DFT results

r2SCAN meta-GGA gives ordered Sn0.25Ge0.75 (R3m, No. 160) an average DOS within approximately ±0.2 eV of the Fermi level of 0.038 states/eV per atom.

DFT (PBE) gives the (100) surface of PtBi2 (I4/mmm) (8.5 Å film) (remark: doubtful: it includes the strain energy of another functional's geometry) an E_surf of 0.53 J/m^2.

DFT (PBE) gives Ag substituting for Mg (site 1 of 4) in Mg4GeSiO8 (Ima2) (1 in 8) a substitution energy E_sub of 6.56 eV.

DFT (PBEsol) predicts that neutral antisite tellurium on the palladium sublattice (Te_Pd) in PdTeSe (P3m1, No. 156) (supercell size: 27 atoms) has an average DOS within approximately ±0.4 eV of the Fermi level of 0.422 states/eV per atom.